r2SCAN+rVV10 predicts that the RP-type layered perovskite Ba$_4$Ti$_3$O$_{10}$ (stress-free, space group Fmm2) (remark: not checked against measurements) has an average length of the bonds to barium of 2.808 angstrom, a shortest Ba–X bond (X = any bonded atom) of 2.732 angstrom, an effective number of nearest neighbors around Ba of 10.4, a maximum displacement of barium atoms from their ideal sites of 0.09 angstrom, an average length of the bonds to titanium of 1.967 angstrom and a shortest Ti–X bond (X = any bonded atom) of 1.872 angstrom. PBE0-D3(BJ)/SMD//B3LYP-D4 predicts that the aqueous cleavage of the Si-P bond of SiH2(OH)-PH2 (a cluster model of phosphorus-doped silicon) by HF with H3O⁺ (3 more waters included explicitly, 1 mol dm⁻³ etchant with its components already associated, proceeds associatively) (remark: this method missed its lab check) has a Gibbs energy of the fourth transition state relative to the separated reactants (Si-P breaks, Si-O breaks and H transfer, 25 °C) of 6.6 kJ/mol and a ΔG of the product complex vs. separated reactants (25 °C) of -57.5 kJ/mol. r2SCAN gives the recoil ejection of H from the surface of HF-treated Si(110) (starting termination of one H per top Si, uptake of 1.6 HF per nm²) (momentum imparted along the outward normal to H lying 0.71 Å below the uppermost atom and held to the surface by 1 H-Si bond, 1.25 nm² surface cell at 0 K) (remark: this method missed its lab check on differences between elements' cohesive energies) a ΔE for removal of neutral H to infinity (all atoms frozen) of 3.89 eV. RPBE at r2SCAN's lattice predicts that C incorporated on the O sublattice next to Y incorporated on the Hf sublattice in m-HfO$_2$ (q = +2, 3-coordinate O site, point group C1) has a minimum C-O bond distance at the defect site of 1.379 angstrom. r2SCAN-D4//ωB97X-D3(BJ) predicts that the gas-phase reaction SiH$_2$I$_2$ + (CH$_3$)$_3$CNH$_2$ → SiHI$_2$NHC(CH$_3$)$_3$ + H$_2$ (remark: the same calculation in ωB97M-V missed its lab check on activation energies) has a Δ‡H at 298 K (singlet PES, referenced to separated reactants) of 118.3 kJ/mol. r2SCAN ΔSCF predicts that a Zn atom (with a share of the trapped electrons; neighbours O at 1.96, 2.06 and 2.20 Å; nearest metal Zn at 2.42 Å; 2.44 Å from the defect) at interstitial H (charge -1; as a hydroxyl; nearest metals Zn at 2.3 Å, Zn at 2.3 Å, Zn at 2.4 Å, Zn at 2.6 Å and Zn at 2.9 Å) in non-crystalline Ga-Zn oxide of metal composition Ga:Zn = 1:5 (remark: not checked against measurements; a learned potential made the glass; it may ionize in a larger cell; metals trap two of the electrons, and in HSE06 such forms are almost never as stable as charge +1; includes a lasting rearrangement of the glass; without the cell's charged background, about 0.2 eV higher per unit of positive charge) has a Zn 2p XPS binding energy shift vs. the mean over Zn atoms in the defect-free film of -0.59 eV. r2SCAN gives GaP (F-43m) at a substitutional In doping level of 7.7×10²⁰ cm⁻³ (Ga-site dopant fraction x = 3.12%) (periodic dopant array, charge state q = 0, cell fixed to the undoped r2SCAN lattice, local symmetry -43m) (remark: not checked against measurements) a mean NN distance d$_{NN}$ of In of 2.497 angstrom, an off-site displacement of the indium atom of 0.00 angstrom and a mean bond distance between the atom to be replaced and its first neighbours in the perfect host crystal of 2.361 angstrom. r2SCAN predicts that the recoil ejection of SO2 from the surface of monolayer of MoS2, then modified (S replaced by 2 O: 5.7 per nm²) (kick along the outward normal to the group SO2 as a whole, which has 2 S-O bonds to the surface and whose S lies 0.71 Å below the highest atom, 1.40 nm² cell at 0 K) (remark: not checked against measurements) has a ΔE for removal of neutral SO$_2$ to infinity (all atoms frozen) of 4.01 eV. LAK with a full core hole on r2SCAN geometries predicts that an O atom (neighbours Ga at 1.86 Å (which has 4 O), Ga at 1.88 Å (5 O), Ga at 2.10 Å (5 O)) in non-crystalline In-Ga oxide of metal composition In:Ga = 1:5 (non-defective cell, melt-quench realization 2, spectrum broadened by 1 eV, photon energies calibrated using the experimental ZnO peak) (remark: such values missed their lab check; a learned potential made the glass) has an oxygen K-edge XAS onset (0.25 Mb cross-section threshold) of 532.41 eV, an intensity-weighted mean energy of the O K-edge absorption (528–548 eV) of 538.98 eV, an O K-edge XAS peak position (1st of 3 peaks) of 534.4 eV, an energy position of oxygen K-edge XANES peak 2 of 3 of 538.5 eV and an O K-edge absorption peak energy (3rd of 3 peaks) of 546.3 eV. r2SCAN+rVV10 gives a Cl atom (in CH3AlCl; bonded to Al, and to Ti of the surface) of the adsorbed product of the step AlMe2Cl → AlMeCl* + Me* on bare TiN(100) (coverage 0.86 per nm²) (remark: the program warned about the relaxation's electronic state; the product may have lower forms) a chlorine–aluminum bond length of 2.23 angstrom, a bond length between adsorbate Cl and surface Ti of 2.66 angstrom and a height above the topmost non-hydrogen atom of the adsorbate-free surface of 2.6 angstrom. PBEsol on r2SCAN+rVV10 geometries gives a wurtzite Al$_{0.67}$Sc$_{0.33}$N(0001) thin-film capacitor with its top and bottom Mo(110) electrodes shorted together (8 cation planes thick, ordered alloy with zigzag chains of the rarer cation, bcc Mo strained to fit the film, abrupt single-domain model, with Al in place of the metal of the electrode's first plane at its top interface, polarized away from the top interface) (remark: the same calculation in HSE06 missed its lab check; an electrode reconstructed) a Φ$_n$ (P pointing away from the interface) of 0.51 eV, an electron injection barrier at the electrode to which the polarization points of 1.21 eV, a hole barrier Φ$_h$ at the interface with negative bound polarization charge of 2.41 eV and a depth of the valence-band maximum below the electrode Fermi level (P toward the interface) of 1.71 eV. DD-RSH-CAM predicts that Sn on Se's site in rock-salt PbSe (Fm-3m) (remark: a further charge may be stable; a charge may not be stable; this method missed its lab check) has an upper limit of the stable charge-state range of 4 e. HSE06 predicts that Nb on Si's site in zinc-blende SiGe (F-43m) (an ordered alloy, charge -1, spin 1, about Td symmetry, nucleus: Si with 4 Ge at 2.39 to 2.40 Å, 7.87 Å from the atom with the most spin, mean of 12 alike) (remark: the isotropic part lacks core polarization) has a smallest-magnitude principal value of the ²⁹Si hyperfine tensor of -0.47 MHz, a median-magnitude eigenvalue of A(²⁹Si) of -0.63 MHz and a ²⁹Si principal hyperfine coupling constant of largest magnitude of -0.68 MHz. PBEsol (partly with r2SCAN force constants) + T-matrix and Boltzmann transport predicts that Ni on Ga's site in wurtzite GaN (P63mc) (charge -1, 2 unpaired electrons, no free-carrier scattering, 1e20 defects/cm³, averaged over directions) (remark: the same calculation in r2SCAN missed its lab check on dopants that give free carriers; the defect's scattering is probably a little low; leaves out scattering by the defect's spin or reorientation; from a small supercell, whose images affect the defect strongly; sensitive to a small gap between the defect's levels) has a lattice thermal conductivity reduction at 300 K of 52 % and an excess thermal resistivity at 300 K of 4.8 m K/kW. RPBE//rev-vdW-DF2 predicts that N$_2$* → 2 N* on NH-precovered Ru(10$\bar{1}$5) (8.9 NH/nm²) (supercell area of 1.35 nm²) (remark: not checked against measurements; the layer rearranges into a higher form than its reference, and a lower one may exist) has an energy change of the surface reaction, each species adsorbed on its own of 0.96 eV. harmonic transition-state theory on optB88-vdW//rev-vdW-DF2 predicts that the reaction Ir(cyclo[CCHCHCHCH])* → Ir* + cyclo[CCHCHCHCH]* on Si-terminated IrSi(011) (axes b < a < c) precovered with 15.3 Si per nm² (supercell area of 1.57 nm²) (remark: the same calculation in rev-vdW-DF2 missed its lab check on clean surfaces' barriers; an adsorbed state may be short-lived; the saddle has no imaginary mode on a rigid slab; the layer is metastable) has a decadic logarithm of the forward rate coefficient in s⁻¹ at 200 °C of 2.2, a decadic logarithm of the forward rate coefficient in s⁻¹ at 300 °C of 4.1 and a decadic logarithm of the forward rate coefficient in s⁻¹ at 400 °C of 5.5. r2SCAN predicts that a Zn atom (bonded to 4 O; 2.16 Å from the defect) at interstitial H (charge -1; as a hydroxyl; nearest metals Zn at 2.2 Å, Zn at 2.4 Å, Zn at 2.4 Å, Zn at 2.4 Å and Zn at 2.7 Å) in non-crystalline Ga-Zn oxide of metal composition Ga:Zn = 1:2 (remark: not checked against measurements; a learned potential made the glass; metals trap two of the electrons, and in HSE06 such forms are almost never as stable as charge +1; includes a lasting rearrangement of the glass; without the cell's charged background, about 0.2 eV higher per unit of positive charge; with the core hole its sign may differ) has an initial-state Zn 1s binding energy relative to the average for zinc in the defect-free film of -0.13 eV and a Zn 1s BE shift (initial state only, same atom, defective minus pristine) of 0.36 eV. TASK gives a Si vacancy near the interface of nitrided SiO2 on Si(110) (2.7 Å into the Si from interface 1, at a site bonded to 4 Si) (remark: one site in one model; one charge is only metastable; a nearby site is lower; a lower state of another sort isn't counted; the same calculation in HSE06 missed its lab check) a thermodynamic charge-state transition energy (-1/-2) from the top of the silicon valence band of 1.03 eV. ωB97M-V//r2SCAN+rVV10 with a CCSD(T) cluster correction predicts that the ligand transfer F* + BI3 → I* + BFI2, which hands I to a top Si atom (originally bonded to 3 O and 1 F) on α-cristobalite SiO$_2$(101) with 4.9 F atoms per nm² (1.63 nm² supercell) (remark: r2SCAN+rVV10 missed its lab check on barriers) has a reaction barrier with respect to the adsorbed reactant of 1.66 eV, an E$_{TS}$ relative to the separated reactants of 1.23 eV, an activation energy of the reverse reaction, measured from the adsorbed products of 1.56 eV and a max_(i<j) (E$_j$ − E$_i$) along the reaction path, including desorption of 1.66 eV. HISS gives Mg incorporated on the Ge sublattice in alpha-quartz GeO$_2$ (#152) (total magnetization (μB): 1 for q = -1, 0 for q = -2) (remark: this method missed its lab check) a (2−/−) level relative to the valence band maximum of 3.58 eV and a (2−/−) level's depth below the conduction band minimum of 3.33 eV. rev-vdW-DF2 gives the band of the S-H stretch of SH bonded to Ge (mixed with the S-H stretch of weakly hydrogen-bonded SH bonded to Ge; 2 modes per cell) at the reacting site before the step S-H* + Hf(NMe2)4 → S-Hf(NMe2)3* + HNMe2 on Ge(100)-(2×1) surface made up of H–Ge–Ge–SH dimers with all SH groups on one side of the row (1.3 nm² surface cell) an intensity-weighted mean harmonic frequency of 2523 1/cm. LAK on r2SCAN geometries gives rutile GeO$_2$ (P42/mnm) with Ta/(Ta+Ge) = 6.25% (2.2×10²¹ cm⁻³) (periodic dopants in charge state q = 0, undoped lattice parameters from r2SCAN, w/o SOC) (remark: not checked against measurements) a magnetic moment per dopant atom of 0.99 Bohr magnetons, a Ta magnetic moment of 0.70 Bohr magnetons and a magnetization on the sites adjacent to Ta of -0.05 Bohr magnetons. r2SCAN predicts that a Zn atom (bonded to 4 O; 2.53 Å from the defect) at interstitial H (charge +1; as a hydroxyl; nearest metals Ga at 2.3 Å, In at 2.5 Å, Zn at 2.5 Å, In at 2.8 Å and In at 3.4 Å) in amorphous InGaZnO$_4$ (remark: not checked against measurements; a learned potential made the glass; includes a lasting rearrangement of the glass; without the cell's charged background, about 0.2 eV higher per unit of positive charge; with the core hole its sign may differ) has an initial-state Zn 1s binding energy relative to the average for zinc in the defect-free film of -0.14 eV and a Zn 1s BE shift (initial state only, same atom, defective minus pristine) of -0.04 eV. HSE06 gives C incorporated on the O sublattice in ordered Hf$_{0.5}$Zr$_{0.5}$O$_2$ (#7) (O position, neighbour shell 2 Hf + 2 Zr averaging 2.19 Å, spin moment 0 μB at q = +2, 1 μB at q = +1, metastable at q = +2) (remark: one charge is never the lowest (negative U); such barriers missed their lab check, and real ones can be far lower) a classical barrier to electron trapping by the defect in charge state +2, from configuration-coordinate curves of 0.48 eV and an electron capture barrier from Marcus theory (initial charge state +2) of 0.42 eV. LAK on r2SCAN geometries gives an O atom (bonded to 3 In and 1 Ga; 2.59 Å from the defect) (the higher in coupling of 2 such) at an O vacancy holding two H (charge 0; as two H on metals; the missing O was bonded to 1 In and 2 Ga; nearest metals Ga at 1.9 Å, Ga at 2.0 Å, In at 2.5 Å, In at 3.1 Å and In at 3.3 Å) in non-crystalline In-Ga oxide of metal composition In:Ga = 2:1 (remark: such values missed their lab check; a learned potential made the glass) a ¹⁷O quadrupolar coupling constant C_Q of 1.42 MHz. HSE06-D3(BJ)//r2SCAN+rVV10 with a ωB97M-V cluster correction gives the etch step (*N)2(*NH)Si(OH) + H2O(g) + H2O(g) → (*N)(*NH)Si(OH)2 + *NH + H2O(g) (H2O breaking the Si-N back bond (to *N), with a second H2O as the proton's relay) on (0001) surface of β-Si$_3$N$_4$ terminated by OH (6.0 nm⁻²) and NH (6.0 nm⁻²) (cell area 1.50 nm²) (remark: not checked against measurements; a better way to the gas may need less; the surface is metastable, as it has a lower form) a desorption energy of the gas-phase product of 0.43 eV. r2SCAN+rVV10//rev-vdW-DF2 gives AlH(CH$_3$)(ads) on NiAl(110) (Al/Ni-terminated, precovered with Cp at 2.4 × 10¹⁴ cm⁻²) (supercell area of 1.64 nm²) (remark: the same calculation in rev-vdW-DF2 missed its lab check on clean surfaces; the search may have missed a lower arrangement of the layer) a reaction energy for formation from Al(s) and CH$_4$(g) of -0.67 eV. r2SCAN predicts that an In atom (bonded to 6 O at 2.09 to 2.44 Å) in amorphous InGaZnO_x (In/Ga/Zn molar ratio 3/2/1) (non-defective cell, melt-quench realization 4) (remark: such values missed their lab check, which had only other elements; a learned potential made the glass) has a ¹¹⁵In quadrupolar coupling constant C_Q of -183 MHz and an asymmetry parameter η of the electric field gradient tensor of 0.66. harmonic transition-state theory on r2SCAN+rVV10//rev-vdW-DF2 predicts that the reaction SiH2Cl2* → SiH2Cl* + Cl* on Si-terminated C54-TiSi2(111) precovered with 15.4 F per nm² (1.36 nm² cell) (remark: the same calculation in rev-vdW-DF2 missed its lab check on clean surfaces' barriers; the layer has a lower arrangement that the search missed; the surface itself rearranges; counts from the reactant's rearranged layer; may include a further rebuilding of the surface) has a log10 of the reactive sticking probability at 300 °C, assuming no blocking by the layer of -15.5. r2SCAN predicts that Mo_i in amorphous As$_2$Se$_3$ (net charge +5, mean of per-cell minimum-energy sites) (remark: this method missed its lab check; a learned potential made the glass; the guest binds to a flaw of the glass in some cells) has a nearest-neighbor distance of Mo of 2.38 angstrom. RPBE//r2SCAN+rVV10 predicts that the reaction F(g) → F(surface) on F/4H-SiC(11$\bar{2}$0) at 14.9 F per nm², starting from the bare surface (1.07 nm² supercell) (remark: r2SCAN+rVV10 missed its lab check on metals; a rebuilt layer, which a real surface needn't reach) has an average reaction energy from zero to this coverage of -4.86 eV. LC-ωPBE-D3(BJ)/SMD//B3LYP-D4 gives the aqueous cleavage of the Ga-N bond of Ga(OH)2(H2O)-NHGa(OH)2(H2O) (a cluster model of GaN) by NH2OH (by its O) (3 additional explicit water molecules, 1 M etchant, pathway in which the metal first binds the incoming group) (remark: this method missed its lab check; includes the metal's uptake of water; the metal may hold too few waters; forms with a further bridge, which can be much lower, were left out) a free energy of the Ga–O bond-forming transition state TS1 relative to the isolated reactants at 25 °C of 23.4 kJ/mol.